Crystal, System, Theory, Remark, Result
a free-standing (111) film of 10 cation layers cut from polar orthorhombic (Pca21) ZrO2, "polar axis c, with 1 × (F⁻ added on the positive face and O replaced by F on the negative face) per 46 Å² cell", r2SCAN+rVV10, not checked against measurements, interlayer separation Δz between cation planes 7 and 8 (plane 1 at the positive polar surface) 2.966 Å; interlayer separation Δz between cation planes 8 and 9 (plane 1 at the positive polar surface) 2.971 Å; interlayer separation Δz between cation planes 9 and 10 (plane 1 at the positive polar surface) 2.954 Å
a free-standing (101) film of 8 cation layers cut from polar orthorhombic (Pca21) HfO2, "polar axis c, with 2 × (O replaced by 2 F) on each face per 36 Å² cell", r2SCAN+rVV10, not checked against measurements; it may have no barrier to the lower form; only metastable, interlayer separation Δz between cation planes 7 and 8 (plane 1 at the positive polar surface) 1.731 Å
free-standing (001) slab of polar orthorhombic (Pca21) Hf0.5Zr0.5O2 with 12 cation layers, "polar axis: c, ordering: alternate Hf and Zr planes, adsorbates per 26 Å²: 1 OH⁻ on positive face, 1 H⁺ on negative face", r2SCAN+rVV10, not checked against measurements, interlayer separation Δz between cation planes 7 and 8 (plane 1 at the positive polar surface) 2.527 Å; interlayer separation Δz between cation planes 8 and 9 (plane 1 at the positive polar surface) 2.528 Å; interlayer separation Δz between cation planes 9 and 10 (plane 1 at the positive polar surface) 2.525 Å; interlayer separation Δz between cation planes 10 and 11 (plane 1 at the positive polar surface) 2.542 Å; interlayer separation Δz between cation planes 11 and 12 (plane 1 at the positive polar surface) 2.499 Å
a free-standing (11-20) film of 10 cation layers cut from wurtzite (P63mc) ZnO, with 2 H2O taken up on each face per 29 Å² cell, r2SCAN+rVV10, not checked against measurements; sensitive to the arrangement of H, interlayer spacing between cation layers 7 and 8 (numbered from the surface with the higher vacuum level) 1.626 Å; interlayer spacing between cation layers 8 and 9 (numbered from the surface with the higher vacuum level) 1.593 Å; interlayer spacing between cation layers 9 and 10 (numbered from the surface with the higher vacuum level) 1.678 Å